Simulation summary

a free-standing (001) film of 6 cation layers cut from polar orthorhombic (Pca21) HfO2 (polar axis c, 1×2 cell, with 2 × (OH⁻ added on the positive face and H⁺ added on the negative face), doped with 2 Sm for Hf and 1 O vacancy per 52 Å² cell, dopants in the outermost cation layer at the polarization's negative face) was studied in PBEsol on r2SCAN+rVV10 geometries (remark: not checked against measurements), where its solution energy (taking up bixbyite Sm2O3 and giving off monoclinic HfO2) equals -0.546 eV per Sm.
Within r2SCAN meta-GGA, an isolated [110] wire in vacuum, 1.94 nm in diameter, of cobalt disilicide (CoSi<sub>2</sub>) (Fm-3m) (89 atoms per repeat, as Co30Si59) (remark: its moments are unsure; another spin state competes) is found to have a density of states at the Fermi level of 0.463 states/(eV atom).
Within rev-vdW-DF2, Mo(CO)₆ adsorbed on the H-precovered (4.8 nm⁻²), Si-terminated (112) surface of tetragonal MoSi₂ (1.65 nm² cell) (remark: this method missed its lab check on clean surfaces; an adsorbed state may be short-lived; it binds differently on the clean surface) is found to have a change in adsorption energy from the clean surface (positive if weaker) of 0.08 eV.
The adsorbed product of the step O-AlMe(OiPr)* + O3 → O-Al(OiPr)(OOOMe)* (earlier: AlMe2(OiPr) monomer binds at O-H and loses Me as CH4) on hydroxylated α-Al<sub>2</sub>O<sub>3</sub>(0001) surface with 15.3 bridging OH groups per nm² (coverage 0.73 per nm²) was studied in r2SCAN on r2SCAN+rVV10 geometries (remark: the product may have lower forms), where its shift of the vacuum level by the adsorbate (relative to the adsorbate-free surface) equals 0.46 eV.
Within r2SCAN meta-GGA, a vacancy–Sr defect pair (VO–SrHf) in monoclinic hafnium(IV) oxide (on the O site with 3 Hf neighbours at a mean 2.08 Å, net spin 1 μB at charge -1 and 0 μB at charge -2) is found to have a mass-weighted displacement ΔQ between the charge states (-1/-2) of 2.83 amu^½ Å and a largest displacement of an atom between the charge states (-1/-2) of 0.15 Å.
Within HISS, an O vacancy with added H and OH near the interface of nitrided SiO2 on the polar faces of 4H-SiC (0.9 Å into the amorphous SiO2 from interface 1, the Si face, (0001), of 4H-SiC against nitrided SiO2) (remark: one site in one model; one charge is only metastable; a lower structure may be missing; its rebonding leaves an atom further out short of a bond; the defect moves or rebonds away from this site; the same calculation in HSE06 missed its lab check) is found to have a transition level above valence band of 4H-SiC (+1/0) of -0.01 eV.
the loss of one H atom from adsorbed CH<sub>3</sub>NCH to the Al/Ru-terminated RuAl(110) surface, leaving CH<sub>3</sub>NC* and H* was studied in RPBE//rev-vdW-DF2, where its activation barrier from the adsorbed reactant equals 0.50 eV.
Within r2SCAN+rVV10, an individual chromium adatom on the surface of monolayer 1T-ZrS<sub>2</sub> (remark: this method missed its lab check on metal adatoms; may depend on the cell and k-mesh) is found to have an adsorption energy from the free atom (negative if bound) of -2.808 eV.
Within HSE06 hybrid DFT, a H–Si defect pair (H<sub>i</sub>–Si<sub>Zr</sub>) in monoclinic zirconium(IV) oxide (charge 0, spin 1/2, about C1 symmetry, nucleus: Si with 3 O at 1.63 to 1.66 Å and 1 Zr at 2.87 Å, part of the defect and with the most spin) (remark: this charge is never the stable one; the isotropic part lacks core polarization) is found to have a principal ²⁹Si hyperfine value (smallest in size) of -1003 MHz, a principal ²⁹Si hyperfine value (middle in size) of -1005 MHz and a principal ²⁹Si hyperfine value (largest in size) of -1172 MHz.
Ni in place of one Si atom in the top plane of the Si/Ti-terminated TiSi(210) surface (axes b < c < a) was studied in RPBE on rescaled rev-vdW-DF2 geometries (remark: the same calculation in rev-vdW-DF2 missed its lab check on pure metals), where its substitution energy (Ni taken from ferromagnetic solid Ni, Si returned to solid Si) equals 1.65 eV and its segregation energy (from the like site 5.0 Å deep, negative if this site is favored) equals 0.87 eV.
Within r2SCAN+rVV10, Cl/β-Si<sub>3</sub>N<sub>4</sub>(0001) (single adatom, clean surface) (remark: not checked against measurements; a lower site may have been missed; the adatom is metastable, as it's lower once it enters or rearranges the surface; the surface is metastable, as it has a lower form) is found to have an adsorption energy from the free atom (negative if bound) of -3.300 eV.
Within r2SCAN+rVV10, bare Ru(10-10) following fluorine adsorption, 13.1 × 10¹⁴ cm⁻² F added (0.92 nm² cell) (remark: from a provisional projection; r2SCAN+rVV10's magnetism here may be an artefact) is found to have a mean ICOHP of the intact back bonds to Ru before the modification (surface Ru bonded to 1 F of the added atoms) of -1.56 eV and a mean ICOHP of the intact back bonds to Ru after the modification (surface Ru bonded to 1 F of the added atoms) of -1.52 eV.
an isolated Au adatom on Ti(0001) under 3% biaxial compressive strain was studied in transition-state theory on RPBE with PBEsol's prefactor (remark: not checked against measurements; the program warned about an electronic state; the clean slab's structure differs between functionals; only a scale, as the barrier is under 3 kT), where its rate per path of hopping in the easiest direction (25 °C) equals 1e+11 s⁻¹, its rate per path of hopping in the easiest direction (100 °C) equals 1.8e+11 s⁻¹, its rate per path of hopping in the easiest direction (250 °C) equals 3.2e+11 s⁻¹ and its rate per path of hopping in the easiest direction (400 °C) equals 4.5e+11 s⁻¹.
Within r2SCAN with semicore states, an O atom (bonded to 2 Ga at 1.80 to 1.97 Å) in a-Ga-Zn-O (cation ratio Ga:Zn = 5:1) (defect-free, quenched sample 6) (remark: such values missed their lab check; a learned potential made the glass) is found to have a quadrupole coupling C_Q of ¹⁷O of 6.38 MHz.
Within r2SCAN with a full core hole, an O atom (neighbours Ga at 1.86 Å (which has 4 O), Ga at 1.87 Å (5 O), Ga at 2.09 Å (5 O)) in a-In-Ga-O (cation ratio In:Ga = 1:5) (defect-free, quenched sample 3, 1 eV broadening, energy scale calibrated to ZnO's measured peak) (remark: not checked against measurements; a learned potential made the glass) is found to have a peak cross-section of the O K-edge absorption (1st of 2 peaks) of 1.42 Mb and a peak cross-section of the O K-edge absorption (2nd of 2 peaks) of 0.94 Mb.
Sc on Si's site next to vanadium (V, which isn't a vacancy) on Si's site in 4H-SiC (P63mc) (on the quasi-cubic site of Si and the quasi-cubic site of Si, net spin 1 μB at charge -1 and 2 μB at charge -2) was studied in HISS (remark: the pair isn't bound at some charges; such barriers missed their lab check, and real ones can be far lower), where its classical capture barrier from the configuration-coordinate curves (electron capture at charge -1) equals 0.12 eV and its Marcus capture barrier (electron capture at charge -1) equals 0.12 eV.
Within rev-vdW-DF2, the band of the Zr-N stretch of N bonded to two C and Zr (mixed with the rock of CH3 bonded to N; the higher in wavenumber of 2 such; one mode per cell) at the reacting site after the step O-SiMe3* + ZrCp(NMe2)3 → O-Zr(C5H5)(NMe2)2* + SiMe3(NMe2) (earlier: SiMe3(NMe2) binds at O-H and loses NMe2 as HNMe2) on α-cristobalite SiO2(101) with 4.9 single silanols per nm² (1.6 nm² cell) (remark: such values missed their lab check in r2SCAN+rVV10; the product may have lower forms) is found to have a harmonic wavenumber of 532 cm-1.
Within r2SCAN meta-GGA, a Fe interstitial defect (Fe<sub>i</sub>) in rhombohedral barium metatitanate (R3m) (remark: a lower state may be missing) is found to have a unpaired electrons (charge +4) of 4, a unpaired electrons (charge +3) of 3, a unpaired electrons (charge +2) of 2, a unpaired electrons (charge +1) of 1, a local moment on the Fe atom (charge +4, in its PAW sphere) of 2.93 μB and a local moment on the Fe atom (charge +3, in its PAW sphere) of 2.58 μB.
Within HSE06 hybrid DFT, a F–As defect pair (F<sub>i</sub>–As<sub>N</sub>) in wurtzite gallium mononitride (charge 0, spin 1/2, about Cs symmetry, nucleus: Ga with 4 N at 1.97 to 2.01 Å and 1 F at 2.04 Å, 3.79 Å from the atom with the most spin, mean of 2 alike) (remark: this charge is never the stable one) is found to have a quadrupole coupling eQVzz/h of ⁶⁹Ga of -5.85 MHz, a field-gradient asymmetry η of 0.56, a net spin on the atom (in its Voronoi cell) of -0.001 electrons, a net s spin on the atom (in its PAW sphere) of -0.001 electrons, a net p spin on the atom (in its PAW sphere) of -0.001 electrons and a net d spin on the atom (in its PAW sphere) of 0.001 electrons.
a shorted capacitor of wurtzite Al0.67Sc0.33N (0001) between Ti-ended TiN(111) electrodes (8 cation planes thick, ordered alloy with zigzag chains of the rarer cation, rock-salt TiN strained to fit the film, abrupt single-domain model, with W in place of the metal of the electrode's first plane at its top interface, polarized away from the top interface, planes counted from the interface that the polarization points away from) was studied in r2SCAN+rVV10 (remark: not checked against measurements; the electrode is strained by up to 5.6%; an electrode reconstructed), where its mean cation Bader charge in cation plane 1 equals 2.17 e, its mean cation Bader charge in cation plane 2 equals 2.23 e, its mean cation Bader charge in cation plane 3 equals 2.23 e, its mean cation Bader charge in cation plane 4 equals 2.23 e, its mean cation Bader charge in cation plane 5 equals 2.23 e and its mean cation Bader charge in cation plane 6 equals 2.23 e.
An O atom (bonded to 3 Ga at 1.88 to 2.05 Å) in amorphous 3:2:1 indium-gallium-zinc oxide (defect-free, quenched sample 3) was studied in LAK on r2SCAN geometries (remark: such values missed their lab check; a learned potential made the glass), where its quadrupole coupling C_Q of ¹⁷O equals 4.62 MHz.
[Zr(C<sub>6</sub>H<sub>12</sub>NO<sub>3</sub>)(OH)(H<sub>2</sub>O)] in water (octahedral, singlet, ligand bound by 3 alcohol O and 1 amine N; ligand, in any protonation state: triethanolamine) was studied in B3LYP-D4/C-PCM with 12 explicit outer waters, where its mean bond length from Zr to the ligand's alcohol O equals 2.060 Å, its mean bond length from Zr to the ligand's amine N equals 2.568 Å, its mean bond length from Zr to hydroxide equals 2.033 Å, its mean bond length from Zr to water equals 2.275 Å, its number of hydrogen bonds donated to the outer waters equals 3 and its number of hydrogen bonds accepted from the outer waters equals 7.
Within r2SCAN-D4//ωB97X-D3(BJ), the reactant-side complex (gas-phase protolysis, MoCl<sub>4</sub> + CH<sub>3</sub>SH → Mo(CH<sub>3</sub>S)Cl<sub>3</sub> + HCl) (triplet) (remark: not checked against measurements) is found to have an enthalpy at 298 K relative to the separated reactants of -70.2 kJ/mol.
the reaction Cu(P(CH3)3)(Cp)* → Cu(Cp)* + P(CH3)3* on Al-terminated θ-CuAl2(001) precovered with 16.4 H per nm² (1.83 nm² cell) was studied in r2SCAN+rVV10//rev-vdW-DF2 (remark: the same calculation in rev-vdW-DF2 missed its lab check on clean surfaces' barriers; the surface itself rearranges; the layer rearranges into a higher form than its reference, and a lower one may exist; may include a further rebuilding of the surface), where its activation barrier from the adsorbed reactant equals 0.51 eV, its energy of the transition state relative to the gas-phase reactant equals -0.61 eV and its energy of the transition state less that on the clean surface, both relative to the gas equals 0.78 eV.
The reaction Mg-O + NH3 → Mg-NH2 + H-O of one molecule with one Mg-O bond in vitreous MgSiO<sub>3</sub> (at one 1.96 Å bond picked as typical, with the attacked Mg bonded to 4 O, and the leaving O to 1 Si and 3 Mg at angles of 90°, 95° and 156° to the bond, before the molecule comes) was studied in r2SCAN+rVV10 (remark: a learned potential made the glass), where its Bader charge of the attacked Mg equals 1.69 e and its Bader charge of the leaving O equals -1.64 e.
Within HSE06 ΔSCF on r2SCAN geometries, an Os substitutional (OsC) in cubic diamond (carbon) (charge 0, atom: C with 3 C at 1.51 Å and 1 Os at 1.83 Å, 1.8 Å from the defect) (remark: such values missed their lab check; one k-point can split like atoms by about 0.3 eV) is found to have a core-level C 1s binding-energy shift (relative to the perfect crystal) of -1.21 eV.
A Ga atom (bonded to 4 O; 3.81 Å from the defect) at interstitial H (charge -1; as H on metal; nearest metals Ga at 1.6 Å, Ga at 1.8 Å, Ga at 3.3 Å, Ga at 3.3 Å and Ga at 3.4 Å) in amorphous-phase Ga<sub>2</sub>O<sub>3</sub> was studied in r2SCAN meta-GGA (remark: such values missed their lab check; a learned potential made the glass; usually not the lowest form at this charge), where its quadrupole coupling C_Q of ⁷¹Ga equals 13.5 MHz and its field-gradient asymmetry η equals 0.61.
the gas-phase ion-pair formation e⁻ + FeCpEt(CO)2 → FeCpEt(CO)⁻ (rearranged) + CO⁺ + e⁻ was studied in B2GP-PLYP-D3(BJ)//ωB97X-D3(BJ) (remark: not checked against measurements; the double hybrid and the other functionals disagree; spin-contaminated), where its thermochemical threshold energy at 0 K equals 15.64 eV.
The reaction Ga(C2H5)2* → GaC2H5* + H* + C2H4(g) (β-hydride elimination; the group's β H atom goes to a surface In atom that is bonded to its site) at two bonded surface atoms (In-H and As-Ga(C2H5)2) on otherwise uncovered (110) surface of InAs (1.57 nm² cell) was studied in r2SCAN+rVV10, where its zero-point correction to the activation barrier equals -0.17 eV and its zero-point correction to the reaction energy (to the separated products) equals -0.21 eV.
Within r2SCAN ΔSCF on r2SCAN+rVV10 geometries, a surface Zn atom (bonded to 3 O, and to N of the adsorbate; 0.1 Å above the adsorbate-free surface's top heavy atom) beside the adsorbed product of the step SiH3* → SiH2* + H* (earlier: SiH3(NiPr2) dissociates at its bond to NiPr2) on clean (10-10) surface of wurtzite ZnO (coverage 0.75 per nm²) (remark: its lab check passed, but had no case like this; the product may have lower forms) is found to have a core-level Zn 2p3/2 binding-energy shift (relative to the substrate's own line) of -0.12 eV, an initial-state part of the Zn 2p3/2 shift (relative to the substrate's own line) of -0.08 eV and a final-state (screening) part of the Zn 2p3/2 shift (relative to the substrate's own line) of -0.04 eV.
Within ωB97M-V/C-PCM//B3LYP-D4, the oxidation of the Ge–Si bond in SiGe (modeled by the cluster GeH(SiH<sub>3</sub>)<sub>2</sub>-SiH<sub>3</sub>) by H<sub>2</sub>O<sub>2</sub> combined with HF in aqueous solution (3 further explicit waters, etchant at 1 mol/L, its parts already together, multistep oxidation) (remark: this method missed its lab check; ωB97M-V's barriers for Ge and SiGe are far above those from measured etch rates) is found to have a Gibbs energy barrier at 25 °C (largest rise from the reactants or any minimum reached first) of 135.8 kJ/mol and a log10 of the Eyring rate per bond in s⁻¹ (25 °C, 1 mol/L of preassociated etchant) of -11.0.
An In atom (neighbours O at 2.05, 2.05, 2.14, 2.19 and 2.35 Å; nearest metal Zn at 2.84 Å; 4.97 Å from the defect) at an O vacancy with one H 3.9 Å away (charge 0; as H on metal; the missing O was bonded to 1 In and 3 Zn; the metals nearest to the vacant site are In at 1.9 Å, Zn at 1.9 Å, In at 2.4 Å, In at 2.6 Å and Zn at 3.2 Å) in a-In-Zn-O (cation ratio In:Zn = 1:2) was studied in LAK on r2SCAN geometries (remark: a learned potential made the glass; it may ionize in a larger cell; this form is never the stable one in HSE06), where its net s spin on the atom (in its PAW sphere) equals 0.001 electrons, its net p spin on the atom (in its PAW sphere) equals 0.001 electrons and its net d spin on the atom (in its PAW sphere) equals 0.000 electrons.